First-principles data

## TlNpSe2Cl (space group P21/m)
r2SCAN+rVV10 results
Tl 6s orbital occupancy per atom: 1.9
band center ε_6s − E_VBM of occupied Tl states: -3.94 eV
Tl 6p orbital occupancy per atom: 0.8
Np 6d orbital occupancy per atom: 2.2
Np 5f orbital occupancy per atom: 3.9
band center ε_5f − E_VBM of occupied Np states: -0.89 eV

## tetragonal Sn2PdIrCa (space group P4/nmm)
r²SCAN results
Sn 5p orbital occupancy per atom: 2.9
centroid of the occupied Sn 5p PDOS (EF = 0): -3.27 eV